{"compound": "O on Ti(0001) exposed to 100 L O₂ at 300 K", "method": "kinetic Monte Carlo on r2SCAN (VASP)", "oxygen coverage [ML]": 0.75}
{"compound": "oxygen on Pd(111) at +0.6% strain", "method": "RPA (VASP, free layers: 2, layers: 4)", "O adsorption energy at 1/4 ML [eV]": -1.29, "O adsorption energy from 1/4 to 1/2 ML [eV]": -0.71}
{"compound": "a Σ17(410) grain boundary in Cu", "method": "LDA (CP2K, unrelaxed, basis: double-ζ polarised, grid ry: 600, mesh ang: 28, reach ang: 12, transmission mesh ang: 130)", "specific resistance [fΩ m²]": 0.125}
{"compound": "Ga for Si in plane 4 (site 1, with 2 Ge and 2 Si as neighbours) at a contact of amorphous Ti0.50(Si,Ge)0.50 on Si0.5Ge0.5, sample 14", "method": "r2SCAN (VASP, unrelaxed, k points: 4)", "segregation energy from the bulk [eV]": -0.22, "shift of the electron barrier [eV]": 0.634}
{"compound": "O on Rh(111) exposed to 4.6 L O₂ at 450 K", "method": "kinetic Monte Carlo on BEEF-vdW (VASP, hop ceiling: 5)", "oxygen coverage [ML]": 0.34}
{"compound": "substitutional Al on Si site 1 (1 Ti and 4 Si neighbors) in layer 1 of the a-Ti₀.₅₀Si₀.₅₀/Si interface (sample 23)", "method": "HSE06 with spin–orbit coupling", "segregation energy from the bulk [eV]": -1.20, "shift of the electron barrier [eV]": 0.121}
{"compound": "H hopping along O-Si⁴⁺-O at a thick Si(001)/SiO2 interface, model D (around 16: Si-O-Si 131° and 139°) with charge +1", "method": "r2SCAN (VASP, on a learned potential's structure)", "energy change in the hop [eV]": 0.460}
{"compound": "Si migration along the Si⁰–Si²⁺–O path at the Si(001)/SiO₂ interface (model A, entry 9, Si–Si = 2.36 Å, ∠Si–O–Si = 138°)", "method": "PET-MAD (a learned potential)", "formation energy relative to the atom in crystalline Si [eV]": 4.24}
{"compound": "surface oxygen on a monolayer Pt film on Ru(0001) after 1 × 10⁻⁶ Torr·s of O₂ at 700 K", "method": "kinetic Monte Carlo on r2SCAN (VASP)", "oxygen coverage [ML]": 0.00}
{"compound": "Σ5(310) grain boundary in tungsten with sulfur replacing the host atom at the small-volume site", "method": "r²SCAN", "segregation energy per defect [eV]": -3.45, "boundary energy [J/m²]": -1.09, "excess volume [Å]": 1.08}
{"compound": "substitutional Sb on Si site 4 (1 Co and 4 Si neighbors) in layer 2 of the a-Co₀.₅₀Si₀.₅₀/Si interface (sample 2)", "method": "r2SCAN (VASP, relaxed, cells: 2, spin orbit: False)", "segregation energy from the bulk [eV]": -0.84, "shift of the electron barrier [eV]": -0.280, "volume added by the dopant [Å³]": 8.52}
{"compound": "Σ13(134) GB in Ir with C_i (site 3) + F_Ir (roomy site) + O_Ir (tight site)", "method": "r2SCAN (our DFT code, on a learned potential's structure, mesh ang: 24)", "segregation energy per defect [eV]": -1.33, "boundary energy [J/m²]": 0.2}
{"compound": "Σ13 coincidence site lattice boundary on the (510) plane in molybdenum", "method": "LDA (CP2K, unrelaxed, basis: double-ζ polarised, grid ry: 600, mesh ang: 28, reach ang: 12, transmission mesh ang: 130)", "specific resistance [fΩ m²]": 0.587}
{"compound": "Σ13(134) CSL boundary in Rh with solute F placed interstitially at site no. 2", "method": "r²SCAN", "segregation energy per defect [eV]": -2.46, "boundary energy [J/m²]": 0.54, "excess volume [Å]": 0.555, "specific resistance [fΩ m²]": 0.437}
{"compound": "B for Ge in plane 2 (site 2, with 4 Ge as neighbours) at a contact of amorphous Ti0.50Ge0.50 on Ge, sample 1", "method": "HSE06 with spin–orbit coupling", "segregation energy from the bulk [eV]": -0.02, "shift of the electron barrier [eV]": 0.206}
{"compound": "Mg hopping along O-Sn(for Si⁴⁺)-O at a Si(110)/SiO2 interface, model A (around 20: Si-O-Si 139° and 135°)", "method": "r2SCAN (VASP, on a learned potential's structure, repeats: 2x1x1, spin orbit: False)", "formation energy relative to the atom in crystalline Si [eV]": -5.72}